| Compound | Case | Functional | Remark | Lower limit of log10 of the uptake rate on oxidised Cu over that on SiOCH (150 °C) | Lower limit of log10 of the uptake rate on oxidised Cu over that on SiOCH (250 °C) | Lower limit of log10 of the uptake rate on oxidised Cu over that on SiOCH (350 °C) | Upper limit of log10 of the uptake rate on oxidised Cu over that on SiOCH (150 °C) | Upper limit of log10 of the uptake rate on oxidised Cu over that on SiOCH (250 °C) | Upper limit of log10 of the uptake rate on oxidised Cu over that on SiOCH (350 °C) |
|---|---|---|---|---|---|---|---|---|---|
| Cu2O(100) with 5.6 bridging OH per nm² (a model of copper's native oxide) versus methylated amorphous SiO2 (a model of SiOCH), with 2.8 Si-CH3 and 1.4 OH per nm² | initial uptake of tricarbonyl(trimethylenemethane)ruthenium after the inhibitor bis(dimethylamino)dimethylsilane (100 Pa; a full layer wherever it stays), precursor at 10 Pa | transition-state theory on rev-vdW-DF2//r2SCAN+rVV10 (no better than guessing on published processes) | this method missed its lab check on sticking probabilities; first steps on ideal surfaces, not a film's selectivity; one patch of a glass that a learned potential made; the limits are for a further step that takes 1 s or no time; the slab may have a lower form; this approach missed its lab check on selectivity; uptake on SiOCH may be too high; uptake on oxidised Cu is rough | 5.1 | 4.2 | 3.4 | 12.4 | 10.0 | 8.3 |